First-principles data

crystal, symmetry, theory, energy of mixing from PtAgBi2 and PtCuBi2 in the P-3m1 structure [meV/atom]
Pt2CuAgBi4, P2/m, PET-MAD-S 1.6 (machine-learned potential), 15.05